Computed values

crystal; symmetry; case; theory; remark; result
Nb2Pt3; #71; -; HSE06; -; volume per atom 15.9 Å³/atom
GaHgSSe; #160; -; HSE06+D3(BJ); -; volume per atom 22.8 Å³/atom
Gd2In; #194; -; PBEsol+SOC; -; "near-Fermi-level density of states (DOS, window half-width ≈ 0.2 eV) 1.253 states/eV per atom; largest on-site spin moment 6.967 μB; magnitude of the largest atomic orbital magnetic moment 0.054 μB"
Pb3S3SeSn; #160; -; HSE06; -; volume per atom 26.7 Å³/atom
MgTiNiCu; F-43m; -; PBEsol; -; volume per atom 13.7 Å³/atom
HfIr4NbZn2; #123; -; PBEsol; -; bulk modulus B 247 GPa
hexagonal B2Nb; -; -; r²SCAN; -; ρ0 × λ (∥ c) 5.887 10⁻¹⁶ Ω m²
ordered In0.5Ga0.5P; #160; -; PBEsol; -; volume per atom 22.7 Å³/atom
Br6MoNa2; #148; -; HSE12s; -; largest on-site spin moment 1.693 μB
Al2GaTi; #139; at the lattice parameters of ZrGaAl2; PBEsol+DMFT; -; "maximum PM-phase persistent d-shell moment 0.154 μB; largest equal-time local magnetic moment of any d shell 1.662 μB; mass enhancement factor 1.147"
AlBiSe; P21/m; +1.2% uniaxial strain along [010]; r²SCAN+D3(BJ); -; "unit-cell parameter a 6.189 Å; unit-cell parameter b 4.028 Å; length of lattice vector c 7.469 Å; density 5.810 g/cm³; average nearest-neighbor distance 2.537 Å; shortest Se–neighbor distance in the first coordination shell 2.447 Å"
AsBe2Na2P; #187; -; SOGGA11-X; -; calculated energy gap 3.61 eV
ordered Na0.5Li1.5Te; #115; -; PET-MAD-S 1.6+D3(BJ) (machine-learned potential); -; bulk modulus B 27 GPa
N2OSi2; #36; -; PBEsol; without LO-TO splitting; highest Γ-point phonon frequency 1056 cm^-1
Cd2CuInS4; I-42m; -; PBEsol; without LO-TO splitting; highest Γ-point phonon frequency 304 cm^-1
InK2O4Y; #10; -; vdW-DF-cx; -; volume per atom 15.2 Å³/atom
RbPtO6I; P312; -; PBEsol; -; enthalpy of formation -0.82 eV per atom
Co3Ni; #221; under 3 GPa; MEAM (force field); without LO-TO splitting; highest Γ-point phonon frequency 289 cm^-1
Ag2Au3Zn; P4/mmm; -; PET-OMat-S (machine-learned potential); -; "C44 38.34 GPa; Voigt-Reuss-Hill Poisson ratio ν_VRH 0.410; vL (polycrystal) 3.155 km/s; transverse wave speed cT in a polycrystalline solid 1.235 km/s; Debye temperature from elastic constants 161.1 K"
Ba3O2P2Se6; #164; -1.5% (0001) biaxial strain; PET-OMat-S (machine-learned potential); -; volume per atom 28.3 Å³/atom
Cu2Sr; #141; -; r²SCAN; -; ρ0 × λ (∥ c) 11.14 10⁻¹⁶ Ω m²
La2FeZnO6; R-3; at 20 GPa; PBEsol+SOC; -; magnetization M 0.20 μ_B/atom
C2GeSi2Sn; #119; -; HISS; doubtful; calculated min. direct gap 0.586 eV
Cu5Pt; #10; -; r²SCAN; -; near-Fermi-level density of states (DOS, window half-width ≈ 0.4 eV) 0.305 states/eV per atom